Simulation summary

An O atom (bonded to 2 In, 1 Ga and 1 Zn at 1.91 to 2.39 Å) in reduced-density amorphous InGaZnO$_4$ (ρ = 4.75 g cm⁻³) (quenched sample no. 5, free of defects) was studied in r²SCAN with semicore states (remark: such values missed their lab check; a learned potential made the glass), where its ¹⁷O quadrupole coupling C_Q (eQV_zz/h) equals -2.83 MHz.